AuAg5In2 in Pbam, Cu substituting for Ag (site 3 of 3), 1 in 20 by PET-OMat-S (machine-learned potential) -> substitution energy 0.32 eV
L11 PtCu in R3̄m, rhombohedral, substitutional Cd impurity at the Pt site, 12.5% Cd substitution by EV93 -> density of states within about 0.4 eV of the Fermi level 0.512 states/eV per atom
(010) Si₃Ge₂Sn surface in Cm, monoclinic, 6.0-Å-thick slab passivated with hydrogen by HSE06 -> ionization energy 5.03 eV
Cu10In5B5Se18Br2 in P1, middle pair by r²SCAN -> calculated widest gap near the Fermi level 0.849 eV, calculated gap between filled and empty levels 0.849 eV
(112̄0) PtPd surface in P6̄m2, hexagonal, 9.5 Å thick film by r²SCAN+SOC (remark: doubtful) -> density of states within about 0.2 eV of the Fermi level 1.732 states/eV per atom
Nb₂PtPd₉ in P4/mmm, tetragonal by HSE06 -> density of states within about 0.4 eV of the Fermi level 0.307 states/eV per atom
Ir₆Zn₃Al₂Ga in Cmmm, orthorhombic by PBEsol -> volume 13.4 Å³/atom
(100) CaAl₂Te₄ surface in P4/nbm, tetragonal, 8.0 Å thick film by HSE03 -> electron affinity 3.58 eV
Ta₃NbV in C2/m, monoclinic by r²SCAN -> formation energy 0.04 eV/atom
Nb3WMo2 in Cmmm, neutral Nb vacancy (next to 6 Mo and 2 Nb), 24-atom cell by r²SCAN+SOC -> density of states within about 0.4 eV of the Fermi level 0.784 states/eV per atom
MoNi₂Cu in P4/mmm, tetragonal by SevenNet-0 (machine-learned potential) (remark: doubtful: it relaxed to a cell whose proportions differ from the given one's by over 8%) -> bulk modulus 256 GPa
Ti₃CuAl₂ in P2/m, monoclinic, neutral Al vacancy (site 1 of 3), 24-atom host supercell by PBEsol -> density of states within about 0.4 eV of the Fermi level 1.065 states/eV per atom
wolframite-type GaNbO₄ by r²SCAN -> mean electron effective mass 1.08 m_e
Mg₂Y in I4₁/amd, tetragonal, substitutional Ta impurity at the Y site, 1 of 8 replaced by HSE06 -> density of states within about 0.4 eV of the Fermi level 0.689 states/eV per atom
ScZn₂ in P6₃/mmc, hexagonal, substitutional In impurity at the Zn site (6-fold site), 1 of 24 replaced by optB88-vdW (remark: doubtful: it includes the strain energy of another functional's geometry) -> substitution energy 0.23 eV
TiNb₂Cu₁₂ in I4/m, tetragonal by r²SCAN -> calculated band gap 0.00 eV